Simulation summary

At the DFT (r2SCAN) level, substitutional Na (site 2 of 3) in open-framework Si (Si24) (Cmcm, no. 63) (1 in every 36 substituted) shows a total magnetization of the cell of 1 Bohr magnetons and a largest local spin magnetic moment μ_spin of 0.238 Bohr magnetons.
At the DFT-PBEsol level, Al2CO (P-4m2) shows a calculated largest energy gap near the Fermi level of 0.879 eV and a calculated HOMO-LUMO energy gap ΔE_HL of 0.879 eV.
At the DFT (r2SCAN) level, the (010) facet of Ge3SiC (Cm, no. 8) (7.3-Å-thick slab) shows a mean nearest-neighbor separation of 2.108 Å, a slab thickness between the outermost nuclei of 6.902 Å and a shortest nearest-neighbor distance of 1.783 Å.
At the hybrid DFT (HSE06) level, Sb substituting for Sn in In3Sn (I4/mmm, no. 139) (1 in every 8 substituted) (remark: doubtful) shows an electronic density of states near the Fermi level (within about 0.4 eV) of 0.369 states/eV per atom.
At the MS-PBEl level, a neutral Pd vacancy (site 1 of 5) in ZrPd14In (P4/mmm) (32-atom cell) shows an electronic density of states near the Fermi level (within about 0.4 eV) of 1.051 states/eV per atom.
At the HSE12s level, the (100) facet of HfMoN2 (Pnma, no. 62) (8.1-Å-thick slab) shows a calculated E_g of 0.00 eV.
At the AM05 level, a free-standing 2D crystal of CaMgP2Se6 shows a VBM depth below vacuum of 6.19 eV.
According to DFT (r2SCAN), a neutral F interstitial in KH3Cu2P2O8F2 (C2/m) (36-atom cell, from the pure elements) has a defect formation enthalpy ΔH_f of -0.63 eV.